First-principles data

* Rb3K2BaBr6 (No. 12): r²SCAN+rVV10 field gradient Vzz (K) -0.26 ×10²¹ V/m², field gradient's asymmetry (K) 0.22, quadrupole coupling size (K) 0.374 MHz, highest NQR line (K) 0.188 MHz, field gradient Vzz (Ba) -1.24 ×10²¹ V/m², field gradient's asymmetry (Ba) 0.38
* K2MgU2Te6 (No. 12): hybrid DFT (HSE06) calculated band gap 1.4 eV
* Cu14ZnAs (No. 38): DFT (r2SCAN) states at the Fermi level 0.28 per eV per atom
* Ni2ZnGe2 (P-3m1): DFT (r2SCAN) unscreened plasma energy of free electrons 4.81 eV, least unscreened plasma energy over polarisations 4.65 eV, lowest plasmon 17.16 eV, sunlight absorbed by an opaque piece 45 %, daylight through a 10 nm film 21 %, width of hyperbolic range 0.00 eV